Simulation summary

Task: estimate the DFT-r2SCAN result for an O atom (bonded to 2 Ga and 2 Zn; 2.63 Å from the defect) at an O vacancy holding one H (charge -1; as H on metal; the missing O was bonded to 2 Ga and 2 Zn; nearest metals Ga at 1.7 Å, Zn at 2.1 Å, Ga at 2.3 Å, Zn at 2.4 Å and Zn at 2.8 Å) in amorphous Ga-Zn mixed oxide with a molar Ga-to-Zn ratio of 1:1 (remark: not checked against measurements; a learned potential made the glass; it may ionize in a larger cell; metals trap two of the electrons; without the cell's charged background, about 0.2 eV higher per unit of positive charge; with the core hole its sign may differ).
Answer: initial-state O 1s core-level binding energy shift relative to the O average in the defect-free film 0.48 eV and ΔE_B(O 1s, initial state) with respect to the same site in the defect-free cell -0.10 eV

Task: estimate the DFT-r2SCAN result for an O atom (bonded to 1 In, 1 Ga and 1 Zn; to 2 In, 1 Ga and 1 Zn without the defect; 1.81 Å from the defect) at an O vacancy (charge +2; the missing O was bonded to 1 In, 1 Ga and 1 Zn; nearest metals In at 2.2 Å, Ga at 2.3 Å, Zn at 2.4 Å, Zn at 3.2 Å and Zn at 3.3 Å) in amorphous multicomponent oxide with In, Ga and Zn cations in a mole ratio of 1:1:2 (remark: not checked against measurements; a learned potential made the glass; without the cell's charged background, about 0.2 eV higher per unit of positive charge; with the core hole its sign may differ).
Answer: initial-state O 1s core-level binding energy shift relative to the O average in the defect-free film -0.19 eV and ΔE_B(O 1s, initial state) with respect to the same site in the defect-free cell 0.52 eV

Q: What does DFT-r2SCAN give for an O atom (bonded to 4 In; 2.62 Å from the defect) at interstitial H (charge +1; as a hydroxyl; nearest metals In at 2.6 Å, Ga at 2.7 Å, In at 2.7 Å, In at 2.9 Å and In at 3.0 Å) in amorphous In-Ga-Zn oxide (In:Ga:Zn = 3:1:1) (remark: not checked against measurements; a learned potential made the glass; without the cell's charged background, about 0.2 eV higher per unit of positive charge; with the core hole its sign may differ)?
A: The initial-state O 1s core-level binding energy shift relative to the O average in the defect-free film is -0.05 eV and the ΔE_B(O 1s, initial state) with respect to the same site in the defect-free cell is 0.06 eV.

Task: estimate the DFT-r2SCAN result for an O atom (bonded to 1 In and 3 Zn; 3.37 Å from the defect) at an O vacancy holding two H (charge +2; as one H on metal and a hydroxyl; the missing O was bonded to 2 In and 2 Zn; nearest metals In at 2.1 Å, Zn at 2.1 Å, Zn at 2.4 Å, In at 2.8 Å and Zn at 3.0 Å) in amorphous In-Zn oxide (In:Zn = 1:2) (remark: not checked against measurements; a learned potential made the glass; without the cell's charged background, about 0.2 eV higher per unit of positive charge; with the core hole its sign may differ).
Answer: initial-state O 1s core-level binding energy shift relative to the O average in the defect-free film 0.02 eV and ΔE_B(O 1s, initial state) with respect to the same site in the defect-free cell 0.26 eV

Q: What does DFT-r2SCAN give for an O atom (bonded to 3 Ga; 2.49 Å from the defect) at interstitial H (charge -1; as H on metal; nearest metals In at 1.8 Å, In at 2.2 Å, In at 2.5 Å, Ga at 3.0 Å and Ga at 3.2 Å) in amorphous In-Ga mixed oxide with a molar In-to-Ga ratio of 1:1 (remark: not checked against measurements; a learned potential made the glass; usually not the lowest form at this charge; without the cell's charged background, about 0.2 eV higher per unit of positive charge; with the core hole its sign may differ)?
A: The initial-state O 1s core-level binding energy shift relative to the O average in the defect-free film is -0.01 eV and the ΔE_B(O 1s, initial state) with respect to the same site in the defect-free cell is -0.17 eV.

Q: What does DFT-r2SCAN give for an O atom (bonded to 1 In and 2 Ga; 3.17 Å from the defect) at an O vacancy holding two H (charge +2; as one H on metal and a hydroxyl; the missing O was bonded to 1 In and 2 Zn; nearest metals Zn at 1.9 Å, Zn at 2.0 Å, In at 2.1 Å, In at 3.3 Å and Ga at 3.4 Å) in amorphous multicomponent oxide with In, Ga and Zn cations in a mole ratio of 3:1:2 (remark: not checked against measurements; a learned potential made the glass; without the cell's charged background, about 0.2 eV higher per unit of positive charge; with the core hole its sign may differ)?
A: The initial-state O 1s core-level binding energy shift relative to the O average in the defect-free film is 0.80 eV and the ΔE_B(O 1s, initial state) with respect to the same site in the defect-free cell is 0.05 eV.

Task: estimate the DFT-r2SCAN result for an O atom (bonded to 2 Ga and 1 Zn; 2.65 Å from the defect) at an O vacancy (charge 0; the missing O was bonded to 2 Ga and 1 Zn; nearest metals Ga at 1.5 Å, Ga at 1.6 Å, Zn at 2.7 Å, Ga at 3.0 Å and Ga at 3.5 Å) in amorphous multicomponent oxide with In, Ga and Zn cations in a mole ratio of 1:4:1 (remark: not checked against measurements; a learned potential made the glass; with the core hole its sign may differ).
Answer: initial-state O 1s core-level binding energy shift relative to the O average in the defect-free film 0.14 eV and ΔE_B(O 1s, initial state) with respect to the same site in the defect-free cell 0.55 eV

Task: estimate the DFT-r2SCAN result for an O atom (bonded to 1 In and 2 Ga; 3.46 Å from the defect) at interstitial H (charge -1; as H on metal; nearest metals Ga at 1.6 Å, Ga at 2.9 Å, In at 3.4 Å, In at 3.4 Å and Ga at 3.5 Å) in amorphous In-Ga oxide (In:Ga = 1:5) (remark: not checked against measurements; a learned potential made the glass; usually not the lowest form at this charge; without the cell's charged background, about 0.2 eV higher per unit of positive charge; with the core hole its sign may differ).
Answer: initial-state O 1s core-level binding energy shift relative to the O average in the defect-free film -0.19 eV and ΔE_B(O 1s, initial state) with respect to the same site in the defect-free cell 0.03 eV

Q: What does PBEsol on HSE06 geometries give for the model's only O atom bonded to two Al and two Hf in the amorphous Al2O3 in a stack of HfO2 on Al2O3 (both amorphous) (remark: atoms' shifts narrowly missed their lab check; one small model of the interface)?
A: The O 1s ΔBE (initial state) vs. the a-Al2O3 interior average is 0.21 eV.

Q: What does DFT-r2SCAN give for an O atom (bonded to 2 In and 1 Zn; 3.60 Å from the defect) at interstitial H (charge +1; as a hydroxyl; nearest metals In at 2.5 Å, In at 2.7 Å, In at 2.8 Å, Zn at 2.9 Å and Zn at 3.1 Å) in amorphous multicomponent oxide with In, Ga and Zn cations in a mole ratio of 2:1:3 (remark: not checked against measurements; a learned potential made the glass; without the cell's charged background, about 0.2 eV higher per unit of positive charge; with the core hole its sign may differ)?
A: The initial-state O 1s core-level binding energy shift relative to the O average in the defect-free film is -0.44 eV and the ΔE_B(O 1s, initial state) with respect to the same site in the defect-free cell is 0.10 eV.

Q: What does DFT-r2SCAN give for an O vacancy holding two H (charge +2) in amorphous In-Zn mixed oxide with a molar In-to-Zn ratio of 1:3 (remark: not checked against measurements; a learned potential made the glass; without the cell's charged background, about 0.2 eV higher per unit of positive charge; with the core hole its sign may differ)?
A: The initial-state ΔE_B(O 1s) (mean for non-hydroxyl O within 4 Å of the defect, referenced to the same atoms in the defect-free cell, averaged over 7 sites) is 0.14 eV, the defect-induced change in the average initial-state 1s binding energy of the same non-hydroxyl oxygen atoms within 4 Å of the defect (minimum across 7 sites) is 0.06 eV and the initial-state O 1s core-level shift (CLS) in binding energy, averaged over non-OH O within a 4 Å radius of the defect versus the same atoms in the pristine host, highest among 7 defect sites is 0.21 eV.

Task: estimate the DFT-r2SCAN result for an O atom (bonded to 3 In and 1 Zn; 2.94 Å from the defect) at an O vacancy holding one H (charge +1; as H on metal; the missing O was bonded to 2 In and 2 Zn; nearest metals Zn at 1.8 Å, In at 2.2 Å, In at 2.2 Å, Zn at 2.9 Å and Zn at 3.5 Å) in amorphous multicomponent oxide with In, Ga and Zn cations in a mole ratio of 5:1:3 (remark: not checked against measurements; a learned potential made the glass; without the cell's charged background, about 0.2 eV higher per unit of positive charge; with the core hole its sign may differ).
Answer: initial-state O 1s core-level binding energy shift relative to the O average in the defect-free film 0.25 eV and ΔE_B(O 1s, initial state) with respect to the same site in the defect-free cell 0.10 eV